Computed values

When the (1 0 0) face of FeCr$_{4}$ [C2/m] (11.5 Å film) is calculated with GGA-PBEsol, the net spin moment is 0.49 μB/atom. We ran WC on ZnCdMgSe$_{2}$S [C2] and found that its directional harmonic mean hole mass ⟨1/m$_{h}$*⟩⁻¹ is 0.335 m₀.